First-principles data

According to r2SCAN on HSE06 geometries, fluorine replacing oxygen neighboring strontium replacing hafnium in baddeleyite-type HfO2 (charge 0, spin 1/2, on the O site with 3 Hf at a mean 2.08 Å, about C1 symmetry, nucleus: Hf with 7 O at 2.02 to 2.43 Å, 2.03 Å from the atom with the most spin) (remark: this charge is never the stable one; the isotropic part lacks core polarization) has an isotropic ¹⁷⁷Hf hyperfine coupling a of -21.4 MHz and an axial ¹⁷⁷Hf hyperfine coupling b (A∥ = a + 2b) of -0.84 MHz. According to DD-PBE0 on HSE06 geometries, gallium replacing hafnium neighboring tungsten replacing hafnium in HfZrO4 (hafnium zirconium oxide) in Pc (polar orthorhombic phase, Hf and Zr in alternate (001) planes, charge 0, spin 1/2, about C1 symmetry, nucleus: Hf with 7 O at 2.02 to 2.27 Å, 3.77 Å from the atom with the most spin) (remark: hardly checked against measurements for such a metal; the isotropic part lacks core polarization) has an isotropic ¹⁷⁷Hf hyperfine coupling a of 3.62 MHz and an axial ¹⁷⁷Hf hyperfine coupling b (A∥ = a + 2b) of 0.36 MHz.